Calculated properties

polar orthorhombic (Pca21) ZrO2, clamped to the polar phase's (011) plane at +1% biaxial strain, in its own lowest orientation
functional: HSE06 on r²SCAN+rVV10 geometries
remark: not checked against measurements
computed Eg: 5.49 eV

tetragonal P42/nmc Hf₀.₅Zr₀.₅O₂ with Tm substituting 6.25% of the cation sites and charge-compensating vacancies on 1.56% of the O sites, fully relaxed Hf₁₅Zr₁₅Tm₂O₆₃ supercell, one special quasi-random structure
functional: HSE
remark: not checked against measurements; 4f levels left out
computed Eg (counting any defect levels): 5.82 eV